Simulation summary

| compound | case | theory | remark | result |
|---|---|---|---|---|
| a-InGaZnO₄ | In atom (neighbours O at 2.07, 2.08, 2.15, 2.17 and 2.18 Å; nearest metal In at 3.19 Å; 4.97 Å from the defect) at an O vacancy (charge +1; the missing O was bonded to 2 In, 1 Ga and 1 Zn; nearest metals In at 2.1 Å, In at 2.2 Å, Ga at 2.4 Å, Zn at 2.5 Å and In at 3.2 Å) | LAK on r2SCAN geometries | not checked against measurements; a learned potential made the glass; the isotropic part lacks core polarization; this form is never the stable one in HSE06 | ¹¹⁵In isotropic hyperfine coupling constant 38.4 MHz; principal ¹¹⁵In hyperfine coupling constant of least magnitude 36.5 MHz; intermediate-magnitude principal value of the ¹¹⁵In hyperfine tensor 37.4 MHz; largest-magnitude eigenvalue of the In-115 hyperfine matrix 41.3 MHz |
| OSG (SiCOH) with one methyl group per three Si atoms (modeled as Si₃₀C₁₀O₅₅H₃₀) | one H2O molecule, at one supercell's bottleneck, with a closest H–O contact of 1.95 Å and its centre 0.85 Å from the nearest atom of the empty host | PBE0-D3(BJ) on r2SCAN+rVV10 geometries | not checked against measurements; the glass is a bond-switching model; a lower path may be missing | bottleneck energy of the easiest permeation path through the glass, relative to the permeant in vacuum 0.12 eV; overall diffusion barrier along the optimal minimum-energy path (MEP) through the glass, referenced to the lowest-energy site 0.57 eV |
| non-polar orthorhombic (Pbcn) HfO2 with Sn on 6.25% of the cation sites | stress-free, one quasi-random Hf30Sn2O64 cell | r2SCAN+rVV10 | not checked against measurements | min(a_pc, b_pc, c_pc) 4.895 angstrom; intermediate axis length of the pseudocubic unit cell 5.203 angstrom; largest of the three pseudocubic cell lengths 5.711 angstrom |
| SiCl₄ + SiH₂ → SiH₂ClSiCl₃ (insertion, gas phase) | - | ωB97M-V//ωB97X-D3(BJ) | - | ratio of the Eckart tunneling-corrected to the uncorrected rate constant for the highest TS at 100 °C 1; ratio of the Eckart tunneling-corrected to the uncorrected rate constant for the highest TS at 200 °C 1; ratio of the Eckart tunneling-corrected to the uncorrected rate constant for the highest TS at 300 °C 1; ratio of the Eckart tunneling-corrected to the uncorrected rate constant for the highest TS at 400 °C 1 |
| A15 BiNb₃ | structure optimized with r2SCAN | DFT-HSE06 | - | Fermi velocity averaged over the Fermi surface 3.81 ×10⁵ m/s |
| a-HfO₂ slab with 6.7 surface OH per nm² | reaction [CH3O3S]* + HfCp(NMe2)3 → NMe2* + [CH3O3S]Hf(C5H5)(NMe2)2* (HfCp(NMe2)3 = (cyclopentadienyl)tris(dimethylamido)hafnium) at a full inhibitor layer of methanesulfonic acid (bound by MeSO3H + OH* → CH3SO3* + H2O; 4.2 per nm²), cell footprint 1.19 nm², gas pressure set to 10 Pa | transition-state theory on rev-vdW-DF2//r2SCAN+rVV10 | not checked against measurements; from a constrained structure, not a true saddle; in the adsorbed product the ligand only bridges to the surface; one patch of a glass that a learned potential made; other bonds change too; the product can fall back, so it assumes a further step that takes 1 s; with estimated vibrations | log10 of the net turnover frequency in s⁻¹ at 150 °C, neglecting competing reactions -24.1; log10 of the net turnover frequency in s⁻¹ at 250 °C, neglecting competing reactions -21.0; log10 of the net turnover frequency in s⁻¹ at 350 °C, neglecting competing reactions -20.3 |
| oxygen vacancy (V_O) in amorphous indium gallium oxide with In:Ga = 1:1 | sample #2, 180 atoms | HSE06 (relaxed in HSE06) + transition-state theory with r2SCAN prefactors | a learned potential made the glass; not checked against measurements; corrected for the glass's own relaxation | log10 D (cm²/s) at 100 °C, E_F at the CBM, with trapping in charge state 0 -17.1; log10 D (cm²/s) at 200 °C, E_F at the CBM, with trapping in charge state 0 -13.8; log10 D (cm²/s) at 300 °C, E_F at the CBM, with trapping in charge state 0 -11.7; log10 D (cm²/s) at 400 °C, E_F at the CBM, with trapping in charge state 0 -10.3 |
| breaking of the silicon–silicon bond in SiH(GeH₃)(SiH₃)-SiH₃ (a molecular model of SiGe) by the OH⁻ ion in water | 3 extra explicit H2O, [etchant] = 1 M, associative pathway | PBE0-D3(BJ)/SMD//B3LYP-D4 | this method missed its lab check | G_rel of the reactant complex (RC) at 25 °C, with the infinitely separated reactants set to zero 34.0 kJ/mol; activation free energy from the separated reactants to the first transition state (Si–O bond formation) at 25 °C 55.7 kJ/mol; relative Gibbs energy of intermediate 1 (adduct, 25 °C, separated reactants = 0) 30.1 kJ/mol; relative Gibbs energy of TS2 (Si-Si cleavage, 25 °C, separated reactants = 0) 67.1 kJ/mol; relative free energy of the bond-cleaved second intermediate bearing a new group on its center (25 °C, sum of isolated reactants set to zero) 53.2 kJ/mol; Gibbs free energy of the product complex relative to the separated reactants at 25 °C -35.7 kJ/mol |